[HSE] KAgCl3 (C2/c), Sr at the K position (Sr(K)), substitution level 1/6: calculated widest gap near the Fermi level = 3.001 eV, calculated gap between filled and empty levels = 0.000 eV, net spin moment of the cell = 1 μB, largest spin moment on one atom = 0.298 μB
[LDA] MgRhNiIn (F-43m), (110) surface, 6.6 Å film: density of states within about 0.2 eV of the Fermi level = 0.445 states/eV per atom
[LDA] GaBiTe2 (R-3m), (10-10)-oriented surface, film 5.1 angstroms in thickness: electron affinity = 4.44 eV
[HSE] ZnSnGe2O7 (C2), neutral Zn on the Ge site (Zn(Ge)), vs. pure elements, 33 atoms/cell: defect formation energy = 5.48 eV
[HSEsol] MgIn7La4Pt2Li2 (P1): density of states within about 0.4 eV of the Fermi level = 0.517 states/eV per atom
[HSE] Mn2As2Se5S3 (P1): calculated band gap = 0.00 eV
[r2SCAN+rVV10] Ge2ZnO2Cl2 (P-1): mean electron mass = 0.64 m_e
[r²SCAN] Ag2ZnSnS4 (I-42m), P at the Sn position (P(Sn)), substitution level 1/4: lattice constant a = 5.448 Å, lattice constant c = 12.11 Å, mean distance from the doped site to its 4 nearest neighbours = 2.194 Å, change in volume per atom = -2.027 %
[GGA-PBEsol] HfTaNbN3 (P3m1): density of states within about 0.4 eV of the Fermi level = 0.272 states/eV per atom
[r2SCAN+SOC] Ti2MoAl5 (P4/mmm), Hf at the Ti position (Hf(Ti)) (site 2 of 2), substitution level 1/8: density of states within about 0.4 eV of the Fermi level = 0.609 states/eV per atom
[MEAM (force field)] Mn4Co3Ni (I4/mmm), (100)-oriented surface, film 10.0 angstroms in thickness: surface energy = 1.60 J/m2
[GGA-PBEsol] NbMnPt14 (P4/mmm): lattice constant a = 5.527 Å, lattice constant c = 7.852 Å
[r²SCAN] Co3Ni (Pm-3m), (111)-oriented surface, film 8.0 angstroms in thickness: work function = 4.95 eV
[GGA-PBEsol] TaPd5Zn4 (P4/mmm): energy of formation = -0.53 eV/atom
[r²SCAN] BaSr3Pd (Cmc21), (110)-oriented surface, film 14.8 angstroms in thickness (remark: doubtful: the cells may differ in a second way, such as a distortion that only some of them made, so their differences needn't come from the stated change): work function = 2.29 eV
[PET-OMAD-S+D3(BJ) (machine-learned potential)] Sc2BiSbTe6 (Cm): volume = 28.9 Å³/atom